O vacancy with added NH near the a-Al₂O₃/a-InGaZnO₄ interface, 2.0 Å deep in a-Al₂O₃, measured from interface 1 by DFT-HSE06 (remark: one site in one model; the glass itself may hold the carrier; includes a wider rearrangement of the stack; this method missed its lab check) → transition level above valence band of amorphous InGaZnO4 (+2/0) 1.73 eV
V_O–N complex near the a-SiO₂/a-InGaZnO₄ interface, model 2, 1.3 Å deep in a-InGaZnO₄, measured from interface 2 by HISS (remark: one site in one model; a metastable level in HSE06; the glass itself may hold the carrier; includes a wider rearrangement of the stack; the same calculation in HSE06 missed its lab check) → transition level above valence band of amorphous InGaZnO4 (+2/+1) 2.80 eV, transition level above valence band of amorphous InGaZnO4 (+1/0) 2.77 eV